Simulation summary

Calculations on a Zn atom (bonded to 4 O; 3.54 Å from the defect) at an O vacancy (charge 0; the missing O was bonded to 3 In and 1 Zn; nearest metals Zn at 1.5 Å, In at 2.1 Å, In at 2.1 Å, In at 2.6 Å and In at 3.5 Å) in amorphous In-Ga-Zn oxide (In:Ga:Zn = 2:1:1) with HSE06 on r2SCAN geometries (remark: such values missed their lab check; a learned potential made the glass; it may ionize in a larger cell; the sign means little, as η is near 1) yield an electric quadrupole interaction constant C_Q(⁶⁷Zn) of -15.5 MHz.
Calculations on a Zn atom (bonded to 4 O; 3.78 Å from the defect) at an O vacancy (charge +2; the missing O was bonded to 1 In, 1 Ga and 2 Zn; nearest metals Zn at 2.1 Å, Zn at 2.3 Å, In at 2.4 Å, Ga at 2.4 Å and Zn at 3.3 Å) in non-crystalline In–Ga–Zn oxide with [In]:[Ga]:[Zn] = 2:1:3 with HSE06 on r2SCAN geometries (remark: such values missed their lab check; a learned potential made the glass) yield an electric quadrupole interaction constant C_Q(⁶⁷Zn) of 24.3 MHz.
Calculations on a Zn atom (bonded to 4 O; 2.14 Å from the defect) at an O vacancy (charge 0; the missing O was bonded to 2 Ga and 1 Zn; nearest metals Ga at 1.4 Å, Ga at 1.7 Å, Zn at 2.1 Å, Ga at 3.5 Å and Ga at 3.8 Å) in amorphous Ga-Zn-O with Ga:Zn = 2:1 with HSE06 on r2SCAN geometries (remark: such values missed their lab check; a learned potential made the glass) yield an electric quadrupole interaction constant C_Q(⁶⁷Zn) of 33.8 MHz.
With LAK on r2SCAN geometries, we obtain for a Zn atom (neighbours O at 2.03, 2.07, 2.19 and 2.21 Å; H at 1.65 Å; nearest metal Zn at 3.07 Å; 1.65 Å from the defect) at two interstitial H from a split H2 (charge 0; as one H on metal and a hydroxyl; the metals nearest to either H are Zn at 1.6 Å, Zn at 2.4 Å, In at 2.5 Å, Zn at 2.6 Å and In at 2.7 Å) in amorphous In-Zn-O with In:Zn = 2:1 (remark: such values missed their lab check; a learned potential made the glass) an electric quadrupole interaction constant C_Q(⁶⁷Zn) of 15.4 MHz and a quadrupolar asymmetry parameter η<sub>Q</sub> of 0.78.
Calculations on a Zn atom (bonded to 4 O at 1.96 to 2.19 Å) in amorphous In-Zn-O with In:Zn = 1:5 (no defects, quench #6) with HSE06 on r2SCAN geometries (remark: such values missed their lab check; a learned potential made the glass) yield an electric quadrupole interaction constant C_Q(⁶⁷Zn) of -15.1 MHz.
Calculations on a Zn atom (bonded to 4 O and 1 H; to 4 O without the defect; 2.06 Å from the defect) at interstitial H (charge -1; as H on metal; nearest metals Ga at 1.5 Å, Zn at 2.1 Å, Ga at 2.5 Å, Ga at 2.8 Å and Ga at 2.9 Å) in amorphous Ga-Zn-O with Ga:Zn = 5:1 with LAK on r2SCAN geometries (remark: such values missed their lab check; a learned potential made the glass; usually not the lowest form at this charge) yield an electric quadrupole interaction constant C_Q(⁶⁷Zn) of 21.3 MHz.
With LAK on r2SCAN geometries, we obtain for a Zn atom (bonded to 5 O; 2.28 Å from the defect) at an O vacancy (charge +2; the missing O was bonded to 1 In, 1 Ga and 2 Zn; nearest metals Ga at 2.3 Å, Zn at 2.3 Å, Zn at 2.5 Å, In at 2.6 Å and Zn at 3.1 Å) in amorphous In-Ga-Zn oxide (In:Ga:Zn = 3:2:1) (remark: such values missed their lab check; a learned potential made the glass) an electric quadrupole interaction constant C_Q(⁶⁷Zn) of 21.6 MHz.
With LAK on r2SCAN geometries, we obtain for a Zn atom (bonded to 4 O; 3.70 Å from the defect) at an O vacancy holding two H (charge +2; as one H on metal and a hydroxyl; the missing O was bonded to 1 Ga and 3 Zn; nearest metals Ga at 1.7 Å, Zn at 2.3 Å, Zn at 2.8 Å, Zn at 3.0 Å and Zn at 3.4 Å) in amorphous Ga-Zn oxide (Ga:Zn = 1:2) (remark: such values missed their lab check; a learned potential made the glass) an electric quadrupole interaction constant C_Q(⁶⁷Zn) of -11.7 MHz.
With r2SCAN meta-GGA, we obtain for a Zn atom (neighbours O at 1.91, 1.99 and 2.05 Å; H at 1.69 Å; nearest metal Ga at 2.89 Å; 1.69 Å from the defect) at an O vacancy holding one H (charge -1; as H on metal; the missing O was bonded to 1 Ga and 3 Zn; nearest metals Ga at 1.6 Å, Zn at 1.7 Å, Zn at 2.1 Å, Zn at 2.2 Å and Zn at 3.0 Å) in amorphous Ga-Zn oxide (Ga:Zn = 1:5) (remark: such values missed their lab check; a learned potential made the glass; it may ionize in a larger cell; metals trap two of the electrons, and in HSE06 such forms are almost never as stable as charge +1) an electric quadrupole interaction constant C_Q(⁶⁷Zn) of -16.5 MHz and a quadrupolar asymmetry parameter η<sub>Q</sub> of 0.81.
With r2SCAN meta-GGA, we obtain for a Zn atom (bonded to 4 O at 1.95 to 2.03 Å) in amorphous Ga-Zn-O with Ga:Zn = 1:1 (no defects, quench #5) (remark: such values missed their lab check; a learned potential made the glass) an electric quadrupole interaction constant C_Q(⁶⁷Zn) of 20.5 MHz and a quadrupolar asymmetry parameter η<sub>Q</sub> of 0.68.
Calculations on a Zn atom (bonded to 4 O; 3.12 Å from the defect) at interstitial H (charge -1; as H on metal; nearest metals Zn at 1.6 Å, In at 1.8 Å, Zn at 2.4 Å, Zn at 2.9 Å and Zn at 3.1 Å) in amorphous In-Zn-O with In:Zn = 1:2 with HSE06 on r2SCAN geometries (remark: such values missed their lab check; a learned potential made the glass; usually not the lowest form at this charge; the sign means little, as η is near 1) yield an electric quadrupole interaction constant C_Q(⁶⁷Zn) of 19.7 MHz.
Calculations on a Zn atom (bonded to 4 O; 3.42 Å from the defect) at interstitial H (charge -1; as H on metal; nearest metals Zn at 1.6 Å, In at 1.9 Å, Zn at 2.4 Å, Zn at 3.1 Å and Zn at 3.4 Å) in amorphous In-Zn-O with In:Zn = 1:3 with r2SCAN meta-GGA (remark: such values missed their lab check; a learned potential made the glass; usually not the lowest form at this charge) yield an electric quadrupole interaction constant C_Q(⁶⁷Zn) of -21.0 MHz and a quadrupolar asymmetry parameter η<sub>Q</sub> of 0.52.
With r2SCAN meta-GGA, we obtain for a Zn atom (bonded to 5 O; 3.84 Å from the defect) at interstitial H (charge -1; as H on metal; nearest metals In at 1.8 Å, Zn at 1.9 Å, Zn at 2.5 Å, Zn at 3.0 Å and Zn at 3.0 Å) in non-crystalline In–Ga–Zn oxide with [In]:[Ga]:[Zn] = 1:3:6 (remark: such values missed their lab check; a learned potential made the glass; usually not the lowest form at this charge) an electric quadrupole interaction constant C_Q(⁶⁷Zn) of -6.5 MHz and a quadrupolar asymmetry parameter η<sub>Q</sub> of 0.76.
With r2SCAN meta-GGA, we obtain for a Zn atom (bonded to 5 O at 1.94 to 2.23 Å) in amorphous In-Zn-O with In:Zn = 1:1 (no defects, quench #6) (remark: such values missed their lab check; a learned potential made the glass) an electric quadrupole interaction constant C_Q(⁶⁷Zn) of -17.4 MHz and a quadrupolar asymmetry parameter η<sub>Q</sub> of 0.31.
With LAK on r2SCAN geometries, we obtain for a Zn atom (bonded to 5 O; 2.22 Å from the defect) at an O vacancy with one H 4.3 Å away (charge +1; as H on metal; the missing O was bonded to 3 Ga and 1 Zn; the metals nearest to the vacant site are Ga at 2.1 Å, Zn at 2.2 Å, Ga at 2.4 Å, Ga at 2.5 Å and Ga at 3.1 Å) in low-density amorphous InGaZnO<sub>4</sub> (5.53 g/cm³) (remark: such values missed their lab check; a learned potential made the glass; the structure isn't a minimum in HSE06) an electric quadrupole interaction constant C_Q(⁶⁷Zn) of 24.7 MHz.
With HSE06 on r2SCAN geometries, we obtain for a Zn atom (bonded to 5 O at 1.95 to 2.29 Å) in amorphous In-Ga-Zn oxide (In:Ga:Zn = 5:1:6) (defect-free, quenched sample 7) (remark: such values missed their lab check; a learned potential made the glass) an electric quadrupole interaction constant C_Q(⁶⁷Zn) of -27.5 MHz.